First-principles data

We ran DFT (r2SCAN) on AlNb4O10 [P42/mnm] and found that its theoretical density is 5.52 g cm⁻³, its formation energy with respect to competing phases is 36 meV/atom, its cohesive energy is 6.72 eV per atom and its DOS at the Fermi level is 0.14 per eV per atom.